First-principles data

At the r²SCAN level, the (11-1) surface of Cs2Se2O7 [P21] (remark: perhaps lowered by a distortion) shows an E_surf of 0.16 J m⁻².

At the r2SCAN+U level, a rhombohedral CdMnO3(01-15) slab [R-3c] (remark: may be polar) shows an E_surf of 1.25 J m⁻².